DFT results

Calculations on an unsupported 6-cation-layer (001) slab cleaved from ferroelectric o-ZrO2 (Pca21) (c as polar axis, F⁻ addition and O → F exchange on the (+) and (−) surfaces respectively, 2 each per 27 Å² cell, surface polarity as cut) with PBEsol on r2SCAN+rVV10 geometries (remark: not checked against measurements) yield an energy of the crystal that it was cut from relative to the bulk monoclinic (P21/c) phase of 52.3 meV per cation. Calculations on a free-standing (100) film of 8 cation layers cut from tetragonal (P42/nmc) HfO2 (indexed on a 3.6 × 3.6 × 5.2 Å cell, with 3 × (O replaced by NH) on each face per 37 Å² cell) with PBEsol on r2SCAN+rVV10 geometries (remark: not checked against measurements) yield an energy of the crystal that it was cut from relative to the bulk monoclinic (P21/c) phase of 134.8 meV per cation.